Simulation summary

r2SCAN+U predicts that WCrO4 [Cmmm] (for T = 300 K) has a median free path ℓ of the phonons that carry heat of 71 nm, a thermal-conductivity-weighted median phonon group velocity of 3.7 km s⁻¹ and a median phonon lifetime (heat-carrying modes) of 18 ps.